Calculated properties

According to r2SCAN, an O atom (bonded to 1 In and 2 Zn; to 2 In and 2 Zn without the defect; 3.39 Å from the defect) at an O vacancy holding two H (charge +2; as one H on metal and a hydroxyl; the missing O was bonded to 1 In and 2 Zn; nearest metals Zn at 1.7 Å, In at 2.1 Å, Zn at 2.5 Å, In at 3.4 Å and In at 3.5 Å) in a-InZnO (In:Zn = 2:1) (remark: not checked against measurements; a learned potential made the glass; without the cell's charged background, about 0.2 eV higher per unit of positive charge; with the core hole its sign may differ) has an initial-state O 1s binding-energy shift (relative to its element's mean in the defect-free film) of -0.26 eV and an initial-state O 1s binding-energy shift (relative to the same atom without the defect) of -0.03 eV.